Formula	System	Theory	Remark	Li 1s XPS chemical shift vs. Li on the Al site (q = -2) [eV]
aluminum nitride	germanium-lithium pair (Ge_Al–Li_Al), charge -1, atom: Li with 4 N at 2.01 to 2.06 Å, part of the defect	HSE06 ΔSCF on r²SCAN geometries	such values missed their lab check, which had only other elements	0.56